Within RPBE, W diffusion along the coincidence interface between Cu (111) and the (0001) face of β-Si3N4 (matched at 9:1 surface cells, rotated by 0°, Si3N4 strained by -0.3% and -0.3%) (remark: the same calculation in r2SCAN missed its lab check; an idealized interface) is found to have an energy of the substitutional W above the most stable state of W there of 0.00 eV, an energy of the pair of substitutional W and a vacancy on Cu sites above the most stable state of W there of 0.48 eV and an energy of the W interstitial or interstitialcy above the most stable state of W there of 0.24 eV.

an O vacancy near the interface of SiO2 on Si(001) (model 3) (0.3 Å into the Si from interface 1) was studied in r2SCAN meta-GGA (remark: one site in one model; shallow levels aren't counted), where its stable charge across the gap of Si equals 0.00 e.

Within harmonic transition-state theory on r²SCAN+rVV10//rev-vdW-DF2, splitting of SiH3OC(CH3)(CHC(CH3)(O))* on Pt(111) into co-product adsorbates acetylacetonate (acac*) and SiH3* (acac: acetylacetonate) (remark: the same calculation in rev-vdW-DF2 missed its lab check on barriers; the path may rise further; it probably has a faster way to split; only an estimate, as no saddle converged; further bonds break past the saddle) is found to have a log10 of the backward rate constant in s⁻¹ (300 °C, per site at unit coverages) of 7.5 and a log10 of the reaction probability per collision from the gas (300 °C) of 0.0.

Within r²SCAN+rVV10, a gain peak (mostly the O-H stretch of OH bonded to Ir and Si) in the infrared difference spectrum (after less before, reacting groups only, field normal to the surface, 20 cm-1 line width) of the step O-H* + Ir(EtCp)(cod) → O-Ir(cod)* + EtCpH (cod = 1,5-cyclooctadiene) on α-cristobalite SiO2(101) with 4.9 single silanols per nm² (1.6 nm² cell) (remark: such values missed their lab check in r2SCAN+rVV10; the product may have lower forms) is found to have a harmonic wavenumber of 3739 cm-1.

Within HSE06 on r²SCAN geometries, a Ga atom (neighbours O at 1.87, 1.91 and 1.91 Å; nearest metal Zn at 2.89 Å; 3.44 Å from the defect) with the most spin in its sphere at an O vacancy holding one H (charge 0; as H on metal; the missing O was bonded to 2 Ga and 1 Zn; nearest metals Ga at 1.5 Å, Zn at 2.0 Å, In at 3.0 Å, Zn at 3.2 Å and Zn at 3.3 Å) in non-crystalline In–Ga–Zn oxide with [In]:[Ga]:[Zn] = 1:1:2 (remark: not checked against measurements; a learned potential made the glass; this method's Ga and In couplings were 30 to 70% too small in two measured radicals; the isotropic part lacks core polarization; this form is never the stable one in HSE06) is found to have an isotropic ⁶⁹Ga hyperfine coupling of 3420 MHz, a principal ⁶⁹Ga hyperfine value (smallest in size) of 3344 MHz, a principal ⁶⁹Ga hyperfine value (middle in size) of 3346 MHz and a principal ⁶⁹Ga hyperfine value (largest in size) of 3571 MHz.

Within ωB97M-V/SMD//B3LYP-D4, the aqueous cleavage of the Si-N bond of Si(OPO(OH)2)(OH)2-NHSiH3 (a cluster model of nitride in phosphoric acid) by H2F3⁻ (3 further explicit waters, etchant at 1 mol/L, associative path) (remark: this method missed its lab check) is found to have an electronic energy of the reactant complex relative to the separated reactants of -82.4 kJ/mol, an electronic energy of the first transition state relative to the separated reactants (Si-F forms and H transfer) of -66.0 kJ/mol, an electronic energy of the intermediate relative to the separated reactants (adduct) of -138.8 kJ/mol, an electronic energy of the second transition state relative to the separated reactants (Si-N breaks) of -107.9 kJ/mol and an electronic energy of the product complex relative to the separated reactants of -163.0 kJ/mol.

Within detailed balance with unit sticking on r²SCAN+rVV10//rev-vdW-DF2, CHCCCH adsorbed on Ir(100) (remark: the same calculation in rev-vdW-DF2 missed its lab check on binding energies) is found to have a log10 of the desorption rate constant in s⁻¹ (200 °C) of -42.1, a log10 of the desorption rate constant in s⁻¹ (300 °C) of -31.5 and a log10 of the desorption rate constant in s⁻¹ (400 °C) of -24.1.

Within r²SCAN+rVV10//rev-vdW-DF2, the reaction TiCpCl3* + H* → TiCpCl2* + HCl* on Al-terminated Al3Ti(110) precovered with 17.1 H per nm² (1.4 nm² cell) (remark: the same calculation in rev-vdW-DF2 missed its lab check on clean surfaces' barriers; the layer rearranges into a higher form than its reference, and a lower one may exist; the search may have missed a lower arrangement of the layer; the clean surface's value is doubtful; it binds differently on the clean surface) is found to have an energy of the transition state less that on the clean surface, both relative to the gas of 1.50 eV.

Within rev-vdW-DF2, Cl substituting for Cu at the coincidence interface of Al-terminated θ-CuAl2(001) with two sheets of graphene (one solute atom per 1.08 nm², matched at 3:20 surface cells, rotated by 15°, graphene strained by 3.5% and -0.4%) (remark: not checked against measurements; an idealized interface, with no sites tried inside the graphene; the solute relaxes over 1 Å off that site) is found to have a segregation energy from its most stable form, off the lattice sites beside an empty Cu site, in bulk CuAl2 (negative if bound) (most stable site) of -2.13 eV.

the initially bare GaAs(110) surface at HCl coverage of 6.7 nm⁻² (1.35 nm² cell) was studied in r²SCAN+rVV10 (remark: a rebuilt layer, which a real surface needn't reach), where its mean Bader charge before the modification (surface As bonded to 1 H of the added atoms) equals -0.76 e, its mean Bader charge after the modification (surface As bonded to 1 H of the added atoms) equals -0.29 e, its mean length of the intact back bonds to Ga before the modification (surface As bonded to 1 H of the added atoms) equals 2.454 Å and its mean length of the intact back bonds to Ga after the modification (surface As bonded to 1 H of the added atoms) equals 2.439 Å.

Within harmonic transition-state theory on RPBE//rev-vdW-DF2, the reaction H2O* + Br* → HBr* + OH* on Si-terminated Mo5Si3(110) (remark: the path's real top is probably higher; only an estimate, as no saddle converged) is found to have a log10 of the forward rate constant in s⁻¹ (200 °C, per site at unit coverages) of 5.4, a log10 of the forward rate constant in s⁻¹ (300 °C, per site at unit coverages) of 6.7, a log10 of the forward rate constant in s⁻¹ (400 °C, per site at unit coverages) of 7.7 and a log10 of the backward rate constant in s⁻¹ (300 °C, per site at unit coverages) of 13.0.

An O atom (neighbours In at 2.10 Å (which has 5 O), In at 2.14 Å (6 O), In at 2.19 Å (6 O), In at 2.23 Å (6 O)) in amorphous In-Ga-Zn oxide (In:Ga:Zn = 1:2:1) (defect-free, quenched sample 5, 1 eV broadening, energy scale calibrated to ZnO's measured peak) was studied in r²SCAN with half a core hole (remark: not checked against measurements; a learned potential made the glass), where its peak cross-section of the O K-edge absorption (1st of 3 peaks) equals 1.48 Mb, its peak cross-section of the O K-edge absorption (2nd of 3 peaks) equals 0.71 Mb and its peak cross-section of the O K-edge absorption (3rd of 3 peaks) equals 0.97 Mb.

Nb_4 on clean NiAl(110) (lowest form found, unreacted with the surface) was studied in r²SCAN+rVV10 (remark: this method missed its lab check), where its binding energy per atom against isolated adatoms (positive if bound) equals 1.17 eV, its energy to detach one atom as an isolated adatom equals 1.92 eV, its energy per atom relative to the bulk metal equals 1.29 eV, its binding energy per atom against free atoms (positive if bound) equals 5.47 eV and its energy to split into adsorbed clusters of 2 and 2 atoms equals 2.35 eV.

Within r²SCAN+rVV10, OH-terminated MgO(111) (initial bridging hydroxyl density 13.1 nm⁻²) with 13.1 OH/nm² exchanged for F (0.92 nm² cell) (remark: from a provisional projection) is found to have a mean F-Mg ICOHP (added F bonded to 3 Mg) of -1.32 eV and a mean F-Mg bond order ICOBI (added F bonded to 3 Mg) of 0.11.

Within r2SCAN meta-GGA, a near-interface O vacancy in HfO2/SiO2/strained Si0.75Ge0.25(001) (in-plane lattice constant of Si) (2.6 Å into the amorphous SiO2 from interface 1, the upper (001) face of Si0.75Ge0.25 against SiO2, total charge 0, reaction: among the atoms of Si-Si + HF, a step that breaks F-H and forms Hf-O, O-Hf, Si-H and Si-F) (remark: one path at one site in one model; the reactants have a lower arrangement; not checked against measurements) is found to have a reaction energy (final less initial state) of -3.76 eV.

the aqueous cleavage of the Si-Sb bond of SiH2(OH)-SbH2 (a cluster model of antimony-doped silicon) by water (helped by H3PO4) (3 further explicit waters, etchant at 1 mol/L, direct path with no adduct) was studied in LC-ωPBE-D3(BJ)/SMD//B3LYP-D4 (remark: this method missed its lab check), where its Gibbs energy barrier at 25 °C (largest rise from the reactants or any minimum reached first) equals 78.1 kJ/mol and its log10 of the Eyring rate per bond in s⁻¹ (25 °C, 1 mol/L of etchant) equals -0.9.

Within PBE0-D3(BJ)//ωB97X-D3(BJ), the gas-phase protolysis WH2Cl3 + H2 → WH3Cl2 + HCl (remark: the same calculation in ωB97M-V missed its lab check on activation energies; the saddle lies below the separated products; a structure keeps a stray imaginary mode; strong spin-orbit coupling is left out) is found to have an activation enthalpy at 298 K (from separated reactants, doublet path) of 84.1 kJ/mol.

the aqueous cleavage of the Zr-O bond of ZrF3-OSi(OH)3 (a cluster model of a silicate of Zr) by HF (3 further explicit waters, etchant at 1 mol/L, a path on which the metal first binds the new group) was studied in B3LYP-D4/C-PCM (remark: this method missed its lab check; the metal has fewer neighbors than in many solids, so may react far more easily than its film; the metal may hold too few waters; ωB97M-V's barriers on metals are below measured ones; forms with a further bridge, which can be much lower, were left out), where its Gibbs energy rise at 25 °C (between the two points that set ωB97M-V's barrier) equals 34.6 kJ/mol.

Si-terminated Mo3Si(110) with subsurface interstitial S (1.5 S atoms/nm², most stable site 2.15 to 4.3 Å deep) was studied in rev-vdW-DF2 (remark: this method missed its lab check on pure metals; metastable, as a structure with a displaced host atom lies over 1 eV lower), where its absorption energy (S taken from gaseous H2S minus H2, negative if exothermic) equals 4.21 eV and its energy relative to S on the surface equals 6.06 eV.

The reaction Ge* + 2 Al(CH3)3(g) → [2 Al in Ge's place, with 2 CH3 adsorbed]* + Ge(CH3)4(g) at a top Ge atom (originally bonded to 5 O) on (110)-oriented rutile GeO2 with a bare surface (1.43 nm² cell) was studied in HSE06-D3(BJ)//r²SCAN+rVV10 (remark: not checked against measurements; a state may be metastable; sensitive to the slab's thickness), where its reaction energy of the conversion equals -8.79 eV.

Within HSE06+D3(BJ)//r²SCAN+rVV10, a cluster of 2 Sb atoms on the clean β-Si3N4(0001) surface (lowest form found, unreacted with the surface) (remark: the same calculation in r2SCAN+rVV10 missed its lab check; the surface is metastable, as it has a lower form) is found to have a binding energy per atom against isolated adatoms (positive if bound) of 0.76 eV, an energy to detach one atom as an isolated adatom of 1.52 eV and a binding energy per atom against free atoms (positive if bound) of 4.00 eV.

a V_N–2H complex near the interface of SiO2 on the polar GaN faces (1.3 Å into the GaN from interface 1, the Ga face, (0001), of GaN against SiO2) was studied in HSE06 hybrid DFT (remark: one site in one model; a metastable level; this method missed its lab check), where its transition level above valence band of GaN (0/-1) equals 2.32 eV.

Within r2SCAN meta-GGA, Ti at the Σ9 (114)[1-10] symmetric tilt grain boundary in bcc W (one solute atom per 0.85 nm²) (remark: only its sign was checked against measurements) is found to have a Rice-Wang change in the work of separation per solute atom (negative if embrittling) (solute at its most stable site on either fracture surface) of -0.16 eV and a change in the work of separation per area (solute at its most stable site on either fracture surface) of -0.03 J/m².

The etch step NF3(g) → F (on 1 C) + NF2 (near the surface, with no covalent bond to it) (NF3 breaking its N-F bond) on bare diamond(100)-(2×1) with unbuckled dimers (1.01 nm² cell) was studied in r²SCAN+rVV10 (remark: a structure isn't fully relaxed; r2SCAN+rVV10's magnetism here may be an artefact), where its change in the cell's outward dipole (with the products adsorbed, from the surface before the step) equals -0.06 e Å.